Computed values

tetragonal GaIn5S8 (I-4, #82) (under uniaxial strain of +1% in the [110] direction) was studied in DFT-r2SCAN (remark: without LO-TO splitting), where its highest zone-center phonon frequency equals 321 cm⁻¹.
rhombohedral Fe3Ti2P2 (R3m, #160) was studied in PET-OMat-S (machine-learned potential) (remark: without LO-TO splitting), where its highest zone-center phonon frequency equals 360 cm⁻¹.
tetragonal NiRu2Mo (P4/mmm, #123) was studied in HSE12s (remark: without LO-TO splitting), where its highest zone-center phonon frequency equals 251 cm⁻¹.
Within DFT (LDA), orthorhombic Pb2PtCaO6 (Cmmm, #65) (remark: without LO-TO splitting) is found to have a highest zone-center phonon frequency of 628 cm⁻¹.
Within DFT-r2SCAN, K2ThSnSeS3 (Pm) (remark: without LO-TO splitting) is found to have a highest zone-center phonon frequency of 277 cm⁻¹.
rhombohedral Al3PtTi2 (R-3m, #166) was studied in DFT-HSE06 (remark: doubtful: a missing or small moment may come from starting with too little spin, or none; without LO-TO splitting), where its highest zone-center phonon frequency equals 544 cm⁻¹.
trigonal ZnLiRbF6 (P312, #149) (lattice parameters set to RbLiHgF6 values) was studied in DFT-PBEsol (remark: without LO-TO splitting), where its highest zone-center phonon frequency equals 444 cm⁻¹.
Within DFT-r2SCAN, hexagonal BiTiS2 (P-6m2, #187) (+1.8% [11-20]/[0001] shear strain) (remark: without LO-TO splitting) is found to have a highest zone-center phonon frequency of 390 cm⁻¹.
Within DFT-HSE06, trigonal AlIn2P2Sb (P3m1, #156) (remark: without LO-TO splitting) is found to have a highest zone-center phonon frequency of 360 cm⁻¹.
tetragonal MgCaCs2As2 (P-4m2, #115) was studied in BLYP (remark: without LO-TO splitting), where its highest zone-center phonon frequency equals 224 cm⁻¹.
Within DFT-PBEsol, CaF2-type Ga2Pt (+2% axial strain along [001] at fixed cross-section) (remark: without LO-TO splitting) is found to have a highest zone-center phonon frequency of 166 cm⁻¹.
Within DFT-r2SCAN, orthorhombic barium fluorotitanate (BaTiF6) (Cmme, #67) (lattice parameters set to BaZrF6 values) (remark: without LO-TO splitting) is found to have a highest zone-center phonon frequency of 542 cm⁻¹.